Calculated properties

rhombohedral NbTaLi2O6 (R3) (under biaxial strain of -2% in the (0001) plane) was studied in GGA-PBE, where its calculated band gap equals 3.55 eV.